{"formula": "BaMgS2O8", "sg": "R-3", "xc": "DFT-r2SCAN", "remark": "without LO-TO splitting", "highest-frequency Γ mode without LO–TO splitting [cm⁻¹]": 1167}